DFT results

HSE06 predicts that CaNi2Ga (P63/mmc) (on the lattice of LaNi2Ga) has a calculated energy gap of 0.0 eV.
HSE06 gives Co5RuMoW (No. 5) (uniaxial strain ε = -0.8% along [010]) a calculated energy gap of 0.0 eV.
rev-vdW-DF2 predicts that Pt2ZrS2Se4 (No. 156) has a calculated energy gap of 0.0 eV.
GGA-PBEsol predicts that Ta2MoO8 (Cmm2) (at 10 GPa) has a calculated energy gap of 1.4 eV.
r²SCAN+D3(BJ) gives Nb2Sn3S10 (C2/m) (+3% shear strain between [010] and [100]) (remark: doubtful: the cells may differ in a second way, such as a distortion that only some of them made, so their differences needn't come from the stated change) a calculated energy gap of 0.5 eV.
LDA predicts that Mg2NF (No. 141) has a calculated energy gap of 2.3 eV.
r²SCAN predicts that smithsonite (zinc carbonate) (No. 167) has a calculated energy gap of 4.4 eV.
GGA-PBEsol predicts that ZnRhMg5 (No. 123) has a calculated energy gap of 0.0 eV.
PBEsol+DMFT gives CaCu3O4 (Cmmm) a calculated energy gap of 0.0 eV.
LDA predicts that C2N2Se3 (Pnma) has a calculated energy gap of 1.5 eV.
v2-sregTM gives AlIn3NAs3 (No. 156) a calculated energy gap of 0.0 eV.
r²SCAN predicts that TaVPt8 (Cmmm) has a calculated energy gap of 0.0 eV.
rSCAN gives PdCo3GeSi3 (R3) (at 5 GPa) a calculated energy gap of 0.0 eV.
TASK predicts that Pd7V3 (No. 12) (ferromagnetic configuration) has a calculated energy gap of 0.0 eV.
sX-LDA predicts that ordered Sn0.5Ge0.5Pb5 (No. 156) has a calculated energy gap of 0.0 eV.
r²SCAN+D3(BJ) predicts that Ge3S2Se2Te2 (No. 156) has a calculated energy gap of 0.0 eV.